Computed values

| Crystal | Space group | Functional | Remark | Result |
|---|---|---|---|---|
| tetragonal ordered In0.4Ga0.4Al0.2 | P4/mbm | r2SCAN | - | real part of the dielectric function at 633 nm -43; absorptive part ε2 of the complex permittivity for 633 nm light 23 |
| triclinic C16H24N6O8 | P-1 | HSE06 | - | calculated minimum direct energy gap 5.02 eV; calculated E_gap with SO coupling 4.98 eV |
| tetragonal ZrCuSi | I4/mmm | r2SCAN | - | 450 nm reflectance 48 %; 550 nm reflectance 49 %; 633 nm reflectance 47 %; 650 nm reflectance 47 % |
| monoclinic CoIr | C2/m | r2SCAN | - | unscreened plasma frequency 5.34 eV; √⟨v_F²⟩ 3.92 ×10⁵ m/s; ρλ 7.42 ×10⁻¹⁶ Ω m²; ωp,min 4.48 eV; maximum plasma energy ħω_p 5.74 eV; resistivity–mean free path product along the best axis 5.96 ×10⁻¹⁶ Ω m² |
| tetragonal Li6CuF8 | I4/mmm | r2SCAN | - | hole effective mass in the ab plane 18 m₀; hole effective mass along [001] 7.2 m₀ |
| monoclinic TlHgMnCl5 | C2/c | r²SCAN+U+rVV10 | - | first-neighbor distance r(Mn–Cl) 2.36 Å; first-neighbor distance r(Hg–Cl) 2.50 Å; first-neighbor distance r(Tl–Cl) 3.14 Å |
| tetragonal Y2Pd4Pt2B | I4/mmm | r2SCAN | - | 450 nm reflectance 54 %; 550 nm reflectance 53 %; 633 nm reflectance 52 %; 650 nm reflectance 52 % |
| orthorhombic HfCuSi | Pnma | r2SCAN | - | incompressibility 165 GPa |
| tetragonal Pt12AgSn3 | P4/mmm | r2SCAN | - | interband contribution to ε2 at 0.5 eV 37; interband contribution to ε2 at 0.75 eV 35; interband contribution to ε2 at 1 eV 34; interband contribution to ε2 at 1.25 eV 43; interband contribution to ε2 at 1.5 eV 49; interband contribution to ε2 at 2 eV 32 |
| orthorhombic Y2RuZn2 | Immm | r2SCAN | - | interband contribution to ε2 at 0.5 eV 63; interband contribution to ε2 at 0.75 eV 48; interband contribution to ε2 at 1 eV 31; interband contribution to ε2 at 1.25 eV 22; interband contribution to ε2 at 1.5 eV 21; interband contribution to ε2 at 2 eV 16 |
| orthorhombic NiRuIr | Imm2 | r2SCAN | - | unscreened plasma frequency 5.97 eV; √⟨v_F²⟩ 4.50 ×10⁵ m/s; ρλ 6.62 ×10⁻¹⁶ Ω m²; ωp,min 5.40 eV; maximum plasma energy ħω_p 6.60 eV; resistivity–mean free path product along the best axis 5.62 ×10⁻¹⁶ Ω m² |
| tetragonal PdAu2Zn5 | I4/mmm | r2SCAN | - | total DOS at the Fermi energy calculated with SOC 0.21 per eV per atom |
| BaPd3Sb2 | C2/m | r2SCAN | - | Ba-5d N(EF) per eV per Ba atom 0.39; Pd-4d N(EF) per eV per Pd atom 0.31; Sb-5s N(EF) per eV per Sb atom 0.031; Sb-5p N(EF) per eV per Sb atom 0.52 |
| EuYAl6(BO3)8 | C2 | r2SCAN | - | hole effective mass along [010] 18 m₀; hole mass 2° off the bc-plane normal 26 m₀ |
| orthorhombic NiCuIn3 | Imma | r2SCAN | - | first-neighbor distance r(Ni–In) 2.61 Å; first-neighbor distance r(Cu–In) 2.68 Å |
| Ba5In2Al2IrO13Cl | P63/mmc | r2SCAN | - | Ba 5p PDOS per atom integrated over occupied states 5.9; Ba 5p-band center vs. VBM (occupied states) -11.78 eV; In 5s PDOS per atom integrated over occupied states 0.5; In 5s-band center vs. VBM (occupied states) -6.10 eV; In 5p PDOS per atom integrated over occupied states 0.8; In 5p-band center vs. VBM (occupied states) -4.10 eV |
| monoclinic ordered Ta0.5Nb0.5O2 | P2/c | r2SCAN | - | first-neighbor distance r(Ta–O) 1.90 Å; first-neighbor distance r(Nb–O) 2.07 Å |
| monoclinic Co5PdTe12 | C2/m | r²SCAN+rVV10 | - | mean Bader charge on cobalt atoms 0.10 e; mean Bader charge on palladium atoms -0.22 e; mean Bader charge on tellurium atoms -0.02 e |
| PdRuBr6 | C2/m | r²SCAN+rVV10 | - | separation of the two highest valence bands in the VBM spin channel 0.04 eV |
| hexagonal Ni2HfSb | P6_3/mmc | r2SCAN | - | λ_dip (reflectance) 660 nm; minimum reflectance of the dip 45 % |
| hexagonal Tb3FeAlS7 | P6_3 | r2SCAN | 4f levels left out; 4f moments left out | band gap pressure coefficient -17.0 meV/GPa; calculated volume deformation potential of the band gap aV 1.15 eV; calculated V(∂Eg^dir/∂V) 0.37 eV; logarithmic volume derivative of the magnetic moment 0.16; inverse volume compressibility 67.9 GPa |
| hexagonal TiVCP | P-6m2 | r2SCAN | - | Ti-3d N(EF) per eV per Ti atom 0.34; V-3d N(EF) per eV per V atom 0.84; C-2p N(EF) per eV per C atom 0.036; P-3p N(EF) per eV per P atom 0.055 |
| rhombohedral Sc8As3PSe4 | R-3m | r2SCAN | - | real part of the dielectric function at 633 nm 5.8; absorptive part ε2 of the complex permittivity for 633 nm light 5.2 |
| MgAu2Zn4 | P42/mnm | r2SCAN | - | enthalpy of formation -0.3 eV atom⁻¹ |